Calculated properties

| compound | symmetry | case | method | result |
|---|---|---|---|---|
| Hf2Te2H3F | Fmmm | - | DFT (PBEsol) | volume 21.4 Å³/atom |
| ScNbC2 | R-3m | -0.5% biaxial strain in the (0001) plane ({111} of the parent cubic lattice) | DFT (PBE) | lattice constant a 3.186 Å; lattice constant c 15.96 Å |